DFT results

When polar orthorhombic (Pca21) Hf0.5Zr0.5O2 with Gd on 3.12% of the cation sites, Ga on 3.12% of the cation sites and compensating vacancies on 1.56% of the O sites (stress-free, one quasi-random Hf15Zr15GdGaO63 cell) is calculated with r2SCAN (remark: not checked against measurements), the Hill bulk modulus is 205 GPa and the Hill shear modulus is 98 GPa.

We ran RPBE//rev-vdW-DF2 on H loss from cyclo[C(CHCH<sub>3</sub>)CHCHCHCH]* to the surface, giving cyclo[C(CHCH<sub>2</sub>)CHCHCHCH]* + H*, on Ru(0001) (remark: not checked against measurements) and found that its reaction energy (each species adsorbed separately) is -0.18 eV.

When the reaction MoCp2* → Mo(cyclo[CCHCHCHCH])(Cp)* + H* on Mo/N-terminated β-Mo2N(001) is calculated with rev-vdW-DF2 (remark: this method missed its lab check), the activation barrier from the adsorbed reactant is 0.22 eV.

We ran r2SCAN on a Ga atom (bonded to 5 O; 3.53 Å from the defect) at an O vacancy holding one H (charge -1; as H on metal; the missing O was bonded to 3 In; nearest metals In at 1.6 Å, In at 2.1 Å, In at 2.2 Å, Ga at 2.9 Å and Ga at 3.5 Å) in amorphous InGaZnO4 (cooled at 3 K/ps) (remark: not checked against measurements; a learned potential made the glass; metals trap two of the electrons, and in HSE06 such forms are almost never as stable as charge +1; without the cell's charged background, about 0.2 eV higher per unit of positive charge; with the core hole its sign may differ) and found that its initial-state Ga 1s binding-energy shift (relative to its element's mean in the defect-free film) is -0.07 eV and its initial-state Ga 1s binding-energy shift (relative to the same atom without the defect) is -0.02 eV.

When gaseous CF2BrCF2Br⁺ (doublet, cation of: 1,2-dibromotetrafluoroethane) is calculated with ωB97X-D3(BJ), the Hirshfeld charge on each Br atom is 0.34 e, the Hirshfeld charge on each C atom is 0.16 e, the Hirshfeld charge on each F atom is 0.00 e, the Hirshfeld spin population on each Br atom is 0.50, the Hirshfeld spin population on each C atom is 0.01 and the Hirshfeld spin population on each F atom is 0.00.

When the reaction O-H* + HfCp2Cl2 → O-Hf(C5H5)Cl2* + CpH (HfCp2Cl2 = dichlorobis(cyclopentadienyl)hafnium) at a full inhibitor layer of butanethiol (bound by BuSH + OH* → C4H9S* + H2O; 3.3 per nm²) on OH-terminated amorphous HfO<sub>2</sub> (6.7 OH nm⁻²) (surface cell area 1.19 nm², p = 10 Pa) is calculated with transition-state theory on optB88-vdW//r²SCAN+rVV10 (remark: not checked against measurements; a surface atom is drawn up, over an unknown barrier; from a constrained structure, not a true saddle; one patch of a glass that a learned potential made; with estimated vibrations), the log10 of the rate constant of the reaction from the adsorbed state in s⁻¹ (250 °C) is -9.2.

We ran r²SCAN+rVV10 on the ligand transfer F* + BCl3 → Cl* + BFCl2, which hands Cl to a top Sn atom (originally bonded to 6 F) on SnF<sub>4</sub>(001) (A = 1.65 nm² per surface cell) (remark: this method missed its lab check on barriers) and found that its activation barrier (from the adsorbed state) is 0.48 eV, its transition-state energy (relative to the separated reactants) is 0.17 eV, its reverse barrier (from the adsorbed products) is 1.42 eV and its overall barrier (largest rise from any state to a later one, desorption included) is 0.48 eV.

When isolated Pd atom on defective free-standing ML 1T-PtSe<sub>2</sub> (one V_Se, upper Se sublayer) (at its adsorption site for approach from above, sheet supercell of 47 atoms) is calculated with HSE06+rVV10 on r²SCAN+rVV10 geometries, the highest filled level relative to the vacuum (on the atom's side) is -6.09 eV and the lowest empty level relative to the vacuum (on the atom's side) is -4.11 eV.

When the reaction Rh(Me-amd)(CO)2(g) + 9/4 O2(g) → Rh(s) + 2 CO2(g) + 2 HCN(g) + 2 CO(g) + 3 H2(g) + 1/2 H2O(g) (Me-amd: N,N'-dimethylacetamidinate) is calculated with RPBE//rev-vdW-DF2 (remark: this method missed its lab check, putting depositions too far uphill), the electronic reaction energy is -4.56 eV, the reaction free energy with each gas at 1 bar (200 °C) is -9.31 eV, the reaction free energy with each gas at 1 bar (300 °C) is -10.13 eV and the reaction free energy with each gas at 1 bar (400 °C) is -10.95 eV.

We ran RPBE ΔSCF on r²SCAN+rVV10 geometries on a surface Mo atom (bonded to 10 Mo, and to 3 C of the adsorbate; level with the adsorbate-free surface's top heavy atom) beside the adsorbed product of the step aniline → NHPh* + H* (aniline dissociates at a bond to H) on bare Mo(110) (coverage 0.89 per nm²) (remark: its lab check passed, but had no case like this; the product may have lower forms) and found that its core-level Mo 3d5/2 binding energy (from the Fermi level, calibrated to one measured line) is 227.68 eV and its core-level Mo 3d5/2 binding-energy shift (relative to the substrate's own line) is -0.21 eV.

When CH<sub>2</sub>CHCH* → CHCHCH* + H* on the Si-terminated CoSi<sub>2</sub>(111) surface is calculated with rev-vdW-DF2, the C-H distance in the transition state (breaking bond) is 1.64 Å, the magnitude of the transition state's imaginary frequency (rigid slab) is 666 cm-1, the net Bader charge on the adsorbate in the transition state is -1.46 e and the zero-point correction to the forward barrier is -0.17 eV.

When the reaction HfCp2Me2 → Hf(C5H5)2Me* + Me* (HfCp2Me2 = bis(cyclopentadienyl)dimethylhafnium) at a full inhibitor layer of pyridine (bound by pyridine → C5H4N* + ½ H2; 4.7 per nm²), less one molecule per cell, on bare W(110) slab (slab cell with a surface area of 1.48 nm²) is calculated with rev-vdW-DF2//r²SCAN+rVV10 (remark: not checked against measurements; a product has no bond to the surface, and might desorb), the reaction energy (from the separated reactants to the adsorbed products) is 0.39 eV.